Calculated properties

Task: estimate the DFT (r2SCAN) result for Fe₂NiP₂Ru [Pmc2₁].
Answer: plasma energy ħω_p 2.50 eV, RMS Fermi velocity 2.60 ×10⁵ m/s, ρλ 22.3 ×10⁻¹⁶ Ω m², plasma frequency along the direction where it is lowest 2.15 eV, largest principal value of ω$_{p}$ 2.84 eV and ρλ along the most favorable axis 16.5 ×10⁻¹⁶ Ω m²

Q: What does r2SCAN+U give for Ir$_{3}$CoSr$_{4}$O$_{12}$ [P$\bar{1}$, #2]?
A: The plasma energy ħω_p is 0.88 eV, the RMS Fermi velocity is 1.63 ×10⁵ m/s, the ρλ is 114 ×10⁻¹⁶ Ω m², the plasma frequency along the direction where it is lowest is 0.66 eV, the largest principal value of ω$_{p}$ is 1.19 eV and the ρλ along the most favorable axis is 74.1 ×10⁻¹⁶ Ω m².

Q: What does r2SCAN+rVV10 give for TiBa$_{2}$Se$_{3}$S [Immm, #71]?
A: The plasma energy ħω_p is 0.38 eV, the RMS Fermi velocity is 2.33 ×10⁵ m/s, the ρλ is 893 ×10⁻¹⁶ Ω m², the plasma frequency along the direction where it is lowest is 0.05 eV, the largest principal value of ω$_{p}$ is 0.49 eV and the ρλ along the most favorable axis is 580 ×10⁻¹⁶ Ω m².

Q: What does DFT (r2SCAN) give for SnZn$_{2}$Ir$_{4}$Zr [P4/mmm, #123]?
A: The plasma energy ħω_p is 4.12 eV, the RMS Fermi velocity is 6.37 ×10⁵ m/s, the ρλ is 20.0 ×10⁻¹⁶ Ω m², the plasma frequency along the direction where it is lowest is 3.61 eV, the largest principal value of ω$_{p}$ is 4.99 eV and the ρλ along the most favorable axis is 12.5 ×10⁻¹⁶ Ω m².

Task: estimate the DFT (r2SCAN) result for Sn$_{5}$In$_{4}$ [C2/m, #12].
Answer: plasma energy ħω_p 7.66 eV, RMS Fermi velocity 12.2 ×10⁵ m/s, ρλ 11.0 ×10⁻¹⁶ Ω m², plasma frequency along the direction where it is lowest 5.42 eV, largest principal value of ω$_{p}$ 8.63 eV and ρλ along the most favorable axis 9.10 ×10⁻¹⁶ Ω m²

Q: What does DFT (r2SCAN) give for Al$_{12}$Ni$_{7}$Mg$_{2}$ [P$\bar{6}$, #174]?
A: The plasma energy ħω_p is 3.41 eV, the RMS Fermi velocity is 4.18 ×10⁵ m/s, the ρλ is 21.2 ×10⁻¹⁶ Ω m², the plasma frequency along the direction where it is lowest is 3.13 eV, the largest principal value of ω$_{p}$ is 3.89 eV and the ρλ along the most favorable axis is 13.8 ×10⁻¹⁶ Ω m².

Task: estimate the DFT (r2SCAN) result for La4ON3 [Pm-3m].
Answer: plasma energy ħω_p 3.77 eV, RMS Fermi velocity 7.00 ×10⁵ m/s and ρλ 24.5 ×10⁻¹⁶ Ω m²

Q: What does DFT (r2SCAN) give for Co2SnAs [P21/c]?
A: The plasma energy ħω_p is 0.52 eV, the RMS Fermi velocity is 1.57 ×10⁵ m/s, the ρλ is 346 ×10⁻¹⁶ Ω m², the plasma frequency along the direction where it is lowest is 0.31 eV, the largest principal value of ω$_{p}$ is 0.74 eV and the ρλ along the most favorable axis is 197 ×10⁻¹⁶ Ω m².